Calculated properties

formula & space group & theory & calculated band gap E$_{g}$ [eV] \\
\hline
BaAgBiSe$_{3}$ & No. 11 & HSE06 hybrid DFT & 1.6 \\
Ba$_{2}$CrO$_{4}$ & No. 14 & HSE06 hybrid DFT & 3.3 \\
C$_{20}$H$_{12}$N$_{4}$S$_{4}$ & No. 2 & r²SCAN+rVV10 & 2.9 \\
Cs$_{3}$La$_{2}$YSe$_{6}$ & No. 12 & HSE06 hybrid DFT & 2.8 \\
LiIn2VCl5 & Cmc21 & HSE06 hybrid DFT & 2.2 \\
Ba4NpTa3O12 & Im-3m & HSE06 hybrid DFT & 0.0 \\
Hg2SnI2 & Cmmm & r²SCAN+rVV10 & 0.0 \\
SrNiF$_{5}$ & No. 19 & r²SCAN+U & 1.2 \\
KCdSb & No. 129 & r²SCAN+rVV10 & 0.1 \\
ordered Hg$_{0.5}$Zn$_{0.5}$S & No. 122 & HSE06 hybrid DFT & 1.6 \\
C$_{10}$H$_{16}$ClCuN$_{4}$S$_{2}$ & No. 15 & HSE06 hybrid DFT & 4.3 \\
Na$_{2}$LiCe$_{3}$S$_{6}$ & No. 12 & r2SCAN meta-GGA & 0.8 \\
FeNi$_{2}$Zn & No. 47 & HSE06 hybrid DFT & 0.0 \\
La$_{2}$Pd$_{3}$PtSi$_{4}$ & No. 115 & r2SCAN meta-GGA & 0.0 \\
La$_{2}$WO$_{6}$ & No. 13 & HSE06 hybrid DFT & 4.7 \\
Mn$_{4}$O$_{7}$F & No. 1 & HSE06 hybrid DFT & 0.9 \\